Simulation summary

crystal & space group & case & theory & remark & ionization potential [eV] \\
\hline
cesium thallium iodide (CsTlI₂) & P3̄m1, #164 & (101̄0) slab, slab thickness = 4.5 Å & PBE & - & 5.40 \\
(110) BrClLi₂ surface & P4/mmm, #123 & slab thickness = 21.4 Å & PBEsol & - & 6.74 \\
(112̄0) B₂NP surface & R3m, #160 & slab thickness = 5.8 Å & PBE & - & 5.38 \\
4H-SiC & P63mc & (10-10) surface, 10.7 Å film, hydrogen-capped & HSE06@PBE & - & 5.61 \\
Mo₂S₃Se₃W & Cm, #8 & freestanding sheet, 1 ML & PBE & doubtful & 5.40 \\
Janus SnSSe & P3m1 & sheet, 1 layer & HSE06 & doubtful & 6.83 \\
(100) t-HfO₂ surface & - & slab thickness = 5.4 Å & PBEsol & - & 4.65 \\
(100) orthorhombic CrO₃Y surface & - & slab thickness = 11.2 Å & r2SCAN & not the ground state & 4.74 \\